Computed values

When an O atom (bonded to 3 Ga; 2.19 Å from the defect) at an O vacancy holding two H (charge +2; as one H on metal and a hydroxyl; the missing O was bonded to 2 In and 2 Ga; nearest metals Ga at 1.8 Å, In at 2.0 Å, Ga at 2.4 Å, In at 2.6 Å and In at 3.7 Å) in a-InGaZnO4 (cooling rate 270 K/ps) is calculated with HSE06 on r2SCAN geometries (remark: such values missed their lab check; a learned potential made the glass), the oxygen-17 quadrupolar coupling C_Q is 5.94 MHz.
We ran HSE on the F_{O}–F_{O} complex in α-quartz O2Si (space group P3221, trigonal) (in its lowest form at each charge) (remark: the pair may not be bound; energies and stresses disagree on it; not checked against measurements) and found that its relaxation volume for q = -2, EF at the VBM is -11.9 Å^3 and its V_rel (q = -2, EF = CBM) is -45.5 Å^3.
We ran r²SCAN on Ge (space group Fd-3m, cubic) (in biaxial tension in (111), equal strains in the plane, free along its normal) and found that its in-plane Cauchy stress (σ1 + σ2)/2 under 0.8% biaxial strain is 1.36 GPa, its in-plane Cauchy stress (σ1 + σ2)/2 under 2% biaxial strain is 3.21 GPa, its in-plane Cauchy stress (σ1 + σ2)/2 under 4% biaxial strain is 5.79 GPa, its in-plane Cauchy stress (σ1 + σ2)/2 under 6% biaxial strain is 7.75 GPa, its in-plane Cauchy stress (σ1 + σ2)/2 under 8% biaxial strain is 9.33 GPa and its in-plane Cauchy stress (σ1 + σ2)/2 under 10% biaxial strain is 10.6 GPa.
We ran r2SCAN-D4//PBE0-D3(BJ) on the gas-phase reaction [Sn(OH)4]2 → 2 Sn(OH)4 (remark: not checked against measurements) and found that its enthalpy of dissociation at 298 K is 133.4 kJ mol⁻¹.
When Sc-terminated ScSi(010) with one Si atom 0.4 Å below the surface replaced by Zn (axes c < a < b) is calculated with rev-vdW-DF2, the Δz of Zn from the topmost clean-surface atoms (positive outward) is -0.28 Å, the shift of Zn from its lattice site is 0.11 Å, the d_min(Zn–Si) is 2.51 Å, the d_min(Zn–Sc) is 2.74 Å, the Bader effective charge of Zn is -1.07 e and the Δr_max (host atoms) is 0.06 Å.
When monoclinic (P21/c) Hf0.5Zr0.5O2 with Y on 6.25% of the cation sites and compensating vacancies on 1.56% of the O sites (clamped to the polar phase's (111) plane at +1% biaxial strain, in its own lowest orientation, one quasi-random Hf15Zr15Y2O63 cell) is calculated with r²SCAN (remark: not checked against measurements; the monoclinic phase is strongly distorted), the short lattice constant of the pseudocubic cell is 5.117 Å, the intermediate-length cell edge in the pseudocubic setting is 5.220 Å and the max(apc, bpc, cpc) is 5.442 Å.
When polar orthorhombic (Pca21) HfO2 ((011) film at -3% biaxial strain) is calculated with r2SCAN+rVV10, the calculated density is 10.908 g/cm^3 and the effective infrared-active mode frequency is 328 1/cm.
We ran transition-state theory on optB88-vdW//r2SCAN+rVV10 on the reaction [C11H19O2]* + MoO2Cl2 → Cl* + [C11H19O2]MoO2Cl at a full inhibitor layer of 2,2,6,6-tetramethyl-3,5-heptanedione (enol) (bound by Hthd + NH2* → C11H19O2* + NH3; 1.7 per nm²) on a-Si3N4 with 4.3 NH2/nm² and 4.3 NH/nm² (1.16 nm² cell, gas at 10 Pa) (remark: not checked against measurements; from a constrained structure, not a true saddle; its edge-sharing tetrahedra may be unusually reactive; one patch of a glass that a learned potential made; the final products' energy is unknown; the slab has a lower form; with estimated vibrations) and found that its log10 of the net turnover frequency in s⁻¹ at 250 °C, neglecting competing reactions is -28.9, its log10 of the net turnover frequency in s⁻¹ at 400 °C, neglecting competing reactions is -22.5 and its log10 of the net turnover frequency in s⁻¹ at 550 °C, neglecting competing reactions is -18.4.